transition-state theory on optB88-vdW//r²SCAN+rVV10 predicts that the reaction [CH2O3S]H* + RuO4 → [CH2O3S]ORuO2(OH)* at a full inhibitor layer of methanesulfonic acid (bound by MeSO3H + NH2* → CH3SO3* + NH3; 3.4 per nm²), less one molecule per cell, on amorphous Si3N4 with 4.3 NH2 and 4.3 NH per nm² (1.16 nm² cell, gas at 10 Pa) (remark: not checked against measurements; an unconfirmed saddle; its edge-sharing tetrahedra may be unusually reactive; one patch of a glass that a learned potential made; the slab has a lower form; with estimated vibrations) has a log10 of the net turnover frequency in s⁻¹ at 150 °C, neglecting competing reactions of -6.9, a log10 of the net turnover frequency in s⁻¹ at 250 °C, neglecting competing reactions of -5.6 and a log10 of the net turnover frequency in s⁻¹ at 350 °C, neglecting competing reactions of -6.1.